Calculated properties

PET-OMAD-S (machine-learned potential) gives CsAgCl₂(001) in P4/nmm (9.7 Å slab) an E_surf of 0.08 J/m².
vdW-DF3-opt2 predicts that SrCa₂Te₃(001) in Immm (6.8 Å slab) has an E_surf of 0.85 J/m².
MEAM (force field) gives Co₅Pd₃(112̄0) in P3m1 (3.9 Å slab) an E_surf of 1.98 J/m².
DFT-PBEsol gives the (110) surface of K2VBr6 in C2/m (11.7 Å film) an E_surf of 0.07 J/m².
DFT-r2SCAN gives ilmenite-type sodium manganese trichloride(101̄1) (16.2 Å slab) an E_surf of 0.30 J/m².
PET-MAD-S 1.6 (machine-learned potential) gives Y₂PdGe(100) in P2₁/m (10.8 Å slab) an E_surf of 0.99 J/m².
r2SCAN+SOC predicts that the (010) surface of Ba3Ag2Sn2 in C2/m (12.4 Å film) (remark: doubtful: it includes the strain energy of another functional's geometry) has an E_surf of 0.64 J/m².
DFT-r2SCAN gives Mg₂LaY₂(001) in Cmcm (8.2 Å slab) an E_surf of 0.93 J/m².